Computed values

HfTiGe2 in Amm2 by GGA-PBE → DOS near EF (about ±0.2 eV) 0.456 states/eV per atom, average vF 4.228 10⁵ m/s
chromium titanium molybdenum nitride (CrTi3MoN5) in I4mm by DFT-LDA (remark: not the ground state) → DOS near EF (about ±0.2 eV) 0.452 states/eV per atom, DOS spin polarization near EF -1.82 %, maximum local spin moment 2.156 μB